Computed values

Compound	Space group	Theory	Result
TlNa2 intermetallic	P6/mmm	DFT-PBEsol	c-axis resistivity–mean free path product 7.730 10⁻¹⁶ Ω m²; νH 0.310; polycrystalline longitudinal elastic wave velocity vl 2.263 km s⁻¹; transverse elastic wave velocity in the polycrystal 1.187 km s⁻¹; elastic Debye temperature θD 130.8 K
calcium nickel silicide CaNi2Si2	I4/mmm	DFT-PBEsol	c-axis resistivity–mean free path product 10.90 10⁻¹⁶ Ω m²
NbWGe2Si2	P4mm	DFT-PBE	c-axis resistivity–mean free path product 55.78 10⁻¹⁶ Ω m²
NiAl4 intermetallic	R-3m	DFT-PBE	c-axis resistivity–mean free path product 7.537 10⁻¹⁶ Ω m²